HSE06 gives Pd_Al in InAl₃As₄ (#215) (ordered phase of the alloy) a ZPL energy for electron capture by the 0 charge state of 1.32 eV, a Franck–Condon shift for electron capture at charge 0 of 0.19 eV, an average vibrational quantum for electron capture by a centre of charge 0 of 24 meV, a lower bound on the HR factor for electron capture at charge 0 of 8.0, a classical NMP barrier (e⁻ capture, initial charge state 0) of 1.64 eV and an emission peak energy for radiative electron capture in charge state 0 of 1.13 eV.

HSE06 gives Pt_Si in zirconium silicate (#141) a ZPL energy for electron capture by the 0 charge state of 3.36 eV, a Franck–Condon shift for electron capture at charge 0 of 1.63 eV, an average vibrational quantum for electron capture by a centre of charge 0 of 68 meV, a lower bound on the HR factor for electron capture at charge 0 of 24.0, a classical NMP barrier (e⁻ capture, initial charge state 0) of 0.46 eV and an emission peak energy for radiative electron capture in charge state 0 of 1.73 eV.

r2SCAN with HSE06 band edges gives Si_O in MgZnO₂ (#26) (ordered alloy, 2a site coordinated by 2 Mg and 2 Zn at an average distance of 1.98 Å) (remark: an unsure finite-size correction; a charge may not be stable) a 0–0 transition energy for hole capture starting from charge state +3 of 2.51 eV, a Franck–Condon shift for hole capture at charge +3 of 1.09 eV, a mean phonon energy ħω for hole capture at q = +3 of 49 meV, a lower bound on the Huang–Rhys factor S for hole capture in charge state +3 of 22.4, a classical activation energy for non-radiative capture of a hole by the defect with charge +3 of 0.47 eV and an emission FWHM at 300 K for hole capture in charge state +3 of 0.63 eV.

DD-RSH-CAM predicts that Ptᵢ in zincblende gallium phosphide (#216) (remark: a lower state may be missing; this method missed its lab check on levels) has a ZPL energy for electron capture by the +1 charge state of 1.90 eV, a Franck–Condon shift for electron capture at charge +1 of 0.25 eV, an average vibrational quantum for electron capture by a centre of charge +1 of 26 meV, a lower bound on the HR factor for electron capture at charge +1 of 9.6, a classical NMP barrier (e⁻ capture, initial charge state +1) of 2.69 eV and an emission peak energy for radiative electron capture in charge state +1 of 1.65 eV.

DD-RSH-CAM predicts that interstitial Mo in zinc-blende CdTe (F-43m) (remark: a lower state may be missing; this method missed its lab check on levels) has a ZPL energy for electron capture by the +2 charge state of 1.23 eV, a Franck–Condon shift for electron capture at charge +2 of 0.65 eV, an emission peak energy for radiative electron capture in charge state +2 of 0.58 eV and a luminescence band width at 300 K for capture of an electron by the defect with charge +2 of 0.44 eV.

r2SCAN with HSE06 band edges predicts that Sb_Ga in luzonite Ga₃AlAs₄ (#215) (ordered phase of the alloy) has a ZPL energy for electron capture by the +2 charge state of 0.97 eV, a Franck–Condon shift for electron capture at charge +2 of 0.17 eV, an average vibrational quantum for electron capture by a centre of charge +2 of 26 meV, a lower bound on the HR factor for electron capture at charge +2 of 6.5, a classical NMP barrier (e⁻ capture, initial charge state +2) of 0.93 eV and a luminescence band width at 300 K for capture of an electron by the defect with charge +2 of 0.23 eV.

DD-RSH-CAM predicts that Tiᵢ in MgZn₇Se₈ (#216) (ordered phase of the alloy) (remark: a lower state may be missing; this method missed its lab check on levels) has a 0–0 transition energy for hole capture starting from charge state +1 of 2.22 eV, a Franck–Condon shift for hole capture at charge +1 of 0.28 eV, a mean phonon energy ħω for hole capture at q = +1 of 27 meV, a lower bound on the Huang–Rhys factor S for hole capture in charge state +1 of 10.5, a classical activation energy for non-radiative capture of a hole by the defect with charge +1 of 3.34 eV and an Eem (radiative h⁺ capture, initial charge +1) of 1.94 eV.

DD-RSH-CAM gives Pt_Ga in GaAlSb₂ (#115) (ordered phase of the alloy) (remark: a lower state may be missing) a ZPL energy for electron capture by the 0 charge state of 0.67 eV, a Franck–Condon shift for electron capture at charge 0 of 0.12 eV, an average vibrational quantum for electron capture by a centre of charge 0 of 20 meV, a lower bound on the HR factor for electron capture at charge 0 of 5.9, a classical NMP barrier (e⁻ capture, initial charge state 0) of 0.67 eV and an emission peak energy for radiative electron capture in charge state 0 of 0.56 eV.